IrBaGeO6 in P312, #149 | r2SCAN (remark: not the ground state; doubtful) | magnetic moment per atom 0.33 μB/atom
CsZn2BO3Cl2 in R32 | LDA (remark: doubtful: it includes the strain energy of another functional's geometry) | formation energy per atom -2.05 eV per atom
Al5GaSc2N8 in Cm, #8, point defect v_{Al}^{0} (site 3 of 4), supercell size: 32 atoms, reference: pure elements | r2SCAN (remark: doubtful) | E_form 9.06 eV
Al5Ni4Ru in P4/mmm, #123, (110)-oriented surface, 4.1-Å-thick slab | r2SCAN | work function Φ 4.83 eV
AlZnCa6 in I4/mmm, #139 | HSE06 (remark: doubtful: it includes the strain energy of another functional's geometry) | formation energy per atom -0.10 eV per atom
Cd3Sn3WO12 in R3, neutral Sn vacancy, 38-atom cell | r2SCAN+D3(BJ) | total spin moment ms of the cell 4 μ_B | largest single-site spin moment (m_max) 0.728 μ_B
MgCoGe in P4/nmm, (100) surface, 5.8 Å film | HISS | calculated energy gap 0.00 eV
AgBrCl, point defect Br_{Cl}^{0} in a sheet, supercell size: 36 atoms, reference: pure elements | r2SCAN+D3(BJ)-ATM (remark: doubtful: it includes the strain energy of another functional's geometry) | E_form 0.08 eV
LaSr2F8 in Immm, #71, (001)-oriented surface, 18.2-Å-thick slab | PET-MAD-S 1.6 (machine-learned potential) | E_surf 0.84 J/m2
ZrIn3, (100) film, about 11 Å thick, with Al for the outermost In | PBEsol | calculated energy gap 0.00 eV
YCoGa in P-62m, (10-10) surface, 6.0 Å film | SOGGA | density of states within about 0.2 eV of the Fermi energy 0.712 states/eV per atom
TiVSi4 in F222, #22 | rMS-RPBEl | density of states within about 0.2 eV of the Fermi energy 0.321 states/eV per atom
Ti3Se4 in P63/m, #176, point defect N_{Se} (6-fold site), site fraction 1/16 | PBEsol | energy of substitution 0.65 eV
AgGaTe2 (silver gallium ditelluride) in I-42d, #122, point defect Pt_{Ag}, site fraction 1/10 | HSE06 | calculated maximum gap around the Fermi energy 0.580 eV | calculated E_LUMO − E_HOMO 0.000 eV; vs lab value: undoped AgGaTe2 (chalcopyrite, I-42d): band gap 1.35 eV
In2ZnMg5 in C2/m, #12, point defect Zn_{Mg}^{0} (next to 8 Mg and 4 Zn), 32 atoms per supercell | HSE12 | density of states within about 0.4 eV of the Fermi energy 0.318 states/eV per atom
SnAu, (110)-oriented slab, about 15 Å thick, with silver in place of the outermost gold | r2SCAN | calculated energy gap 0.00 eV